First-principles data

bare Mo(110) versus bare amorphous HfO2, initial uptake of MoCl5 after the inhibitor aniline (100 Pa; a full layer wherever it stays), precursor at 10 Pa by transition-state theory on optB88-vdW//r2SCAN+rVV10 (no better than guessing on published processes) (remark: r2SCAN+rVV10 missed its lab check on sticking probabilities; first steps on ideal surfaces, not a film's selectivity; one patch of a glass that a learned potential made; this approach missed its lab check on selectivity; uptake on bare HfO2 may be too high) => log10 of the uptake rate on Mo(110) over that on bare HfO2 (550 °C) -2.0